According to HSE06, GaAs (gallium monoarsenide) has a computed largest E_g near the Fermi energy of 1.373 eV and a computed E_gap (HOMO-LUMO) of 1.373 eV. In experiments on it, the band gap is 1.42 eV (cubic, direct).